Formula  Symmetry  System  Method  Remark  Result
β-NiS(11-20)  -  4.7-Å-thick slab  DFT (PBEsol)  -  surface energy 0.88 J/m²
CuAl3  P4/mmm  (110) surface, 5.9 Å film  DFT (PBEsol)  doubtful: the k-mesh, or the interpolation on it, may be too coarse  density of states within about 0.2 eV of the Fermi level 0.459 states/eV per atom
TaHfSi2(11-20)  R-3m, #166  3.7-Å-thick slab  DFT (PBE)  -  work function 4.29 eV
NaCl  -  neutral vacancy on the Cl sublattice (V_Cl), 32-atom supercell, Cl-rich conditions  SevenNet-l3i5+D3(BJ) (machine-learned potential)  -  formation energy 2.87 eV
Al3Ru2(001)  I4/mmm, #139  14.3-Å-thick slab  DFT (PBEsol)  doubtful  density of states within about 0.2 eV of the Fermi level 0.204 states/eV per atom
MgZnO2  P3m1  (11-20) surface, 4.9 Å film  DFT (PBEsol)  -  mean distance to the nearest neighbour 1.905 Å; distance between the film's outermost nuclei 3.301 Å; shortest distance between two atoms 1.866 Å
AuYO2  P6_3/mmc, #194  neutral antisite Y on the Au sublattice (Y_Au), in-plane strain: -1.5% biaxial, plane: (0001), cell size: 32 atoms, μi = μi(pure element)  SevenNet-0 (machine-learned potential)  -  formation energy -3.92 eV
Mg3P2  Pn-3m  (111) surface, 10.4 Å film  r2SCAN meta-GGA  -  mean distance to the nearest neighbour 2.530 Å; distance between the film's outermost nuclei 7.936 Å; shortest distance between two atoms 2.446 Å
CrWNb2N2  P4mm, #99  -  optB88-vdW  -  theoretical band gap 0.00 eV
beta-MoB(001)  Cmcm, #63  10.7-Å-thick slab  WC  -  work function 4.37 eV
MoAs2(100)  C2/m, #12  3.9-Å-thick slab  r2SCAN meta-GGA  -  work function 4.54 eV
Hg4S2SeTe(010)  Cm, #8  10.8-Å-thick slab  MACE-MPA-0 (machine-learned potential)  -  surface energy 0.09 J/m²
TiZrN2  R-3m, #166  Mo-for-Ti substitution (Mo_Ti), 1/7 substitution  r2SCAN meta-GGA  -  substitution energy 2.96 eV
Zn2HgCdS4  P3m1, #156  -  DFT (PBE)  -  elastic Debye temperature 242.4 K
FeNi(10-10)  R-3m, #166  5.1-Å-thick slab  PET-OMat-S (machine-learned potential)  -  surface energy 2.31 J/m²
1T-SnSSe  -  two-dimensional (2D) nanosheet, 2L  SCAN  -  theoretical smallest direct gap 1.433 eV